[LDA] S₄SnTe (Pmn2₁), nanosheet, 2 layers: m_e* = 0.45 mₑ
[rVV10] AgC₄N₃ (Ima2), nanosheet, 2 layers: m_e* = 1.86 mₑ
[SCAN+rVV10] Tl4InBr5 (I4/m): m_e* = 0.33 mₑ
[LDA] Ba₂BiCa₂SSb (I4mm): m_e* = 0.15 mₑ
[GGA-PBEsol] Hg₄Mg₈SSe₄Te₇ (P3m1): m_e* = 0.05 mₑ
[PBEsol+D3(BJ)] I₂SSb₂Se (Pm), nanosheet, 2 layers: m_e* = 0.26 mₑ
[r²SCAN] Al₆P₅Sb (C2): m_e* = 0.30 mₑ
[rev-vdW-DF2] Ga₂S₅ (C2/m): m_e* = 0.30 mₑ
[r²SCAN+SOC] Cd₄S₄TeZn (I-4m2): m_e* = 0.13 mₑ
[HSEsol] AuBr₄Cl₂Cs₂Cu (I4/mmm): m_e* = 0.57 mₑ
[r²SCAN] Bi6Se4S2Te3 (P-1): m_e* = 0.17 mₑ
[r²SCAN] Ge₄Li₄Lu₃Pt₄Y (P-43m) (remark: doubtful: two programs disagree under PBEsol): m_e* = 0.29 mₑ
[GGA-PBEsol] IrKSe₂ (R-3m) (remark: doubtful): m_e* = 0.30 mₑ
[optB86b-vdW] Bi₂PoSe₂ (R3m), nanosheet, 1 layer: m_e* = 0.07 mₑ
[r²SCAN] Al₂As₄B₄PSb (Cm) (remark: doubtful): m_e* = 0.35 mₑ
[HSE] Pb₄Se₃Sr₂Te₃ (C2/m): m_e* = 0.19 mₑ
[GGA-PBEsol] K₂P₂Rb₂Zn (R3m): m_e* = 0.27 mₑ
[GGA-PBEsol] NaLiAg4Cl6 (Cmmm): m_e* = 0.30 mₑ
[r²SCAN+SOC] AsCsZn (C2/m): m_e* = 0.27 mₑ
[LDA] Al₈P₅Sb₃ (C2): m_e* = 0.35 mₑ
[WC] CsHBr2 (I4/mcm): m_e* = 0.33 mₑ
[GGA-PBEsol] In₂MgN₄Si (I-42m): m_e* = 0.18 mₑ
[SG4] H₆Li₂OS₃ (Cm): m_e* = 0.58 mₑ
[r²SCAN+D3(BJ)] Au₃O₆Tl (C2/m): m_e* = 1.52 mₑ
[HISS+SOC] GaIn₅Sb₆ (C2): m_e* = 0.02 mₑ
[HSE] ClCsF₆ (R-3) (remark: doubtful): m_e* = 2.89 mₑ
[GGA-PBEsol] O₆Ta₂V (C2/m) (remark: doubtful: the gap is so narrow that the bands may be inverted): m_e* = 1.12 mₑ
[GGA-PBEsol] CsYLuBr7 (Amm2): m_e* = 0.85 mₑ
[r²SCAN] O₄SbTl (Cmmm) (remark: doubtful: the gap is so narrow that the bands may be inverted): m_e* = 0.15 mₑ
[r²SCAN] As₂Au₃Ba₆Sb (Immm) (remark: doubtful): m_e* = 0.17 mₑ
[HISS] RbGeF2Cl (P21/m) (remark: doubtful): m_e* = 1.07 mₑ
[SOGGA] H₂Mg₂PRa₂Sb (Pm): m_e* = 0.31 mₑ